First-principles data

With DFT (r2SCAN), we obtain for FeNi2Al3 (space group P4/mmm) a D_calc of 6.055 g/cm^3, an average distance from each atom to its closest neighbor of 2.451 angstrom, an a-axis length of 2.892 angstrom, a lattice constant c of 8.333 angstrom and an average of the 14 shortest interatomic distances from the Fe site of 2.622 angstrom.
With DFT-PBEsol, we obtain for Ca2VO4 (space group I4/mmm) a D_calc of 3.974 g/cm^3, an average distance from each atom to its closest neighbor of 1.993 angstrom, an a-axis length of 3.704 angstrom, a lattice constant c of 11.88 angstrom and an average of the 9 shortest interatomic distances from the Ca site of 2.547 angstrom.
With hybrid DFT (HSE06), we obtain for Ba3HfMn2O9 (space group P3m1) a D_calc of 7.470 g/cm^3, an average distance from each atom to its closest neighbor of 2.104 angstrom, an a-axis length of 5.610 angstrom, a lattice constant c of 6.886 angstrom and an average of the 12 shortest interatomic distances from the Ba site of 2.808 angstrom.
Calculations on NiFe (space group P42/mmc) (relaxed from Pmmm) with DFT (r2SCAN) yield a D_calc of 8.498 g/cm^3, an average distance from each atom to its closest neighbor of 2.495 angstrom, an a-axis length of 3.529 angstrom, a lattice constant c of 7.189 angstrom and a shortest interatomic distance involving Ni of 2.495 angstrom. In the lab, NiFe (tetrataenite, P4/mmm) shows a density of 8.28 g/cm³.